Computed values

When orthorhombic MgMn₂O₄ in Cmc2₁ is calculated with WC, the largest spin moment on one atom is 3.374 μB.

We ran DFT-r2SCAN on tetragonal Ba₂SrMn₂O₆ in I4/mmm and found that its largest spin moment on one atom is 3.690 μB.

When cubic SrMn₃Ni₄O₁₂ in Im-3 is calculated with PBE+U, the largest spin moment on one atom is 3.900 μB.

When monoclinic Sr₄RuIrO₈ in C2/m ((010)-plane biaxial strain: -3%, cell clamped out of plane) is calculated with DFT-PBEsol (remark: doubtful), the largest spin moment on one atom is 0.104 μB and the energy relative to the unstrained cell is 28.40 meV/atom.

We ran PBE+U on monoclinic Ca₂CrV₂O₉ in P2₁ and found that its largest spin moment on one atom is 1.070 μB.

We ran optB88-vdW+U on Rb2MnF6 in Fm-3m (+0.8% biaxial strain in the (111) plane) and found that its largest spin moment on one atom is 2.904 μB.

We ran DFT-r2SCAN on rhombohedral NaCr₂NbO₆ in R3 and found that its largest spin moment on one atom is 2.910 μB.

When rhombohedral VO in R-3m (+1% strain along the [0001] axis, no transverse cell relaxation) is calculated with PBEsol+U, the largest spin moment on one atom is 2.540 μB.

We ran DFT-PBE on monoclinic Ca₃Fe₂Zn₂P₄ in C2/m and found that its largest spin moment on one atom is 2.100 μB.

We ran DFT (LDA) on a 2D sheet of Zr₂VWTe₈ (remark: not the ground state; doubtful) and found that its largest spin moment on one atom is 1.238 μB.

We ran DFT-r2SCAN on Fe3GeO5 in Pmn21 and found that its largest spin moment on one atom is 3.600 μB.

We ran LDA+U on orthorhombic CrAlO₂Cl₂ in Pmm2 (uniaxial strain ∥ [010]: -1.5%) and found that its largest spin moment on one atom is 2.876 μB, its energy relative to the unstrained cell is 2.645 meV/atom and its uniaxial stress, positive in tension is -3.831 GPa.

When monoclinic NbTi₃O₈ in C2/m (+1.2% biaxial strain parallel to (001)) is calculated with DFT-PBE, the largest spin moment on one atom is 0.182 μB, the energy relative to the unstrained cell is 2.633 meV/atom and the mean in-plane stress, positive in tension is 3.482 GPa.

We ran PBE+U on trigonal K₉TiFe₂F₁₈ in P-3m1 and found that its largest spin moment on one atom is 4.140 μB.

We ran DFT-r2SCAN on Cs2RbCoF6 in P-1 and found that its largest spin moment on one atom is 3.240 μB.

When orthorhombic Cu₂SeSO₈ in Amm2 is calculated with PBE+U, the largest spin moment on one atom is 0.757 μB.

We ran PBE+U on orthorhombic CaCrMnO₄ in Pmn2₁ and found that its largest spin moment on one atom is 3.830 μB.

We ran DFT-r2SCAN on trigonal La₃Al₅MnO₁₄ in P321 and found that its largest spin moment on one atom is 2.900 μB.

When HfWV2O8 in Cmmm (spins alternating (001) planes) is calculated with DFT-PBE, the largest spin moment on one atom is 1.473 μB and the energy relative to the ferromagnetic start is 120.2 meV per V atom.

We ran PBE0 on H12CrAs4Cl2I in C2/m and found that its largest spin moment on one atom is 2.991 μB.

When orthorhombic Mo₃CoB₃ in Cmcm is calculated with DFT-PBE, the largest spin moment on one atom is 0.000 μB.

When a 2D sheet of ScFeCl₆ (biaxial in-plane strain ε = +1%) is calculated with rSCAN, the largest spin moment on one atom is 3.955 μB.

When NaInV2O6 in C2/c is calculated with DFT-r2SCAN, the largest spin moment on one atom is 0.000 μB.

When monoclinic Cs₂Fe₄GeO₉ in C2 is calculated with PBE+U, the largest spin moment on one atom is 4.150 μB.